Computed values

We ran DFT (LDA) on ordered In0.5Ga0.5P0.25As0.5Sb0.25 (Pm) (remark: doubtful: it includes the strain energy of another functional's geometry) and found that its energy relative to the composition-weighted average of Ga4PAs2Sb and In4PAs2Sb in their Pm forms is 18.04 meV/atom. We ran DFT-PBE on ordered In0.75Ga0.25P0.25As0.5Sb0.25 (Pm) and found that its energy relative to the composition-weighted average of Ga4PAs2Sb and In4PAs2Sb in their Pm forms is -4.309 meV/atom.